Computed values

| Crystal | Space group | Functional | CIE 1976 lightness | CIELAB red-green coordinate a* | Colour coordinate b* | Chroma C* |
|---|---|---|---|---|---|---|
| YRh2Sn | I4/mmm | r²SCAN | 73 | 6 | 1 | 7 |